LDA run on Ge2SeS3 (space group Pmc21) finished: density of states within about 0.4 eV of the Fermi level = 0.115 states/eV per atom